According to DD-PBE0 on HSE06 geometries, the F–H complex (F_i–H_i) in monoclinic ZrO2 (P2_1/c) (charge +1, spin 1/2, about C1 symmetry, nucleus: Zr with 7 O at 2.05 to 2.28 Å, 4.29 Å from the atom with the most spin) has a ⁹¹Zr quadrupole coupling constant CQ of -27.6 MHz and a N↑ − N↓ in the atom's Voronoi cell of 0.006 electrons.